Formula & Symmetry & Case & Method & Remark & Result \\
\hline
IrO5W & Amm2 & neutral oxygen vacancy (V_O) (next to 1 Ir and 1 W), 28-atom host supercell & vdW-DF-cx & - & density of states within about 0.4 eV of the Fermi level 0.340 states/eV per atom \\
C2NiTi4 & Cmcm & iron on the nickel site (Fe_Ni), 1 of 6 replaced & r2SCAN+rVV10 & - & density of states within about 0.4 eV of the Fermi level 0.529 states/eV per atom \\
AlMoV2 & P42/mmc & chromium on the molybdenum site (Cr_Mo), 1 of 8 replaced & GGA-PBEsol & - & substitution energy 0.2 eV \\
Al8C3N4 & R-3m & tin on the aluminum site (Sn_Al) (next to 1 C and 3 N), 1 of 24 replaced & HSE06 hybrid DFT & doubtful & substitution energy 2.9 eV \\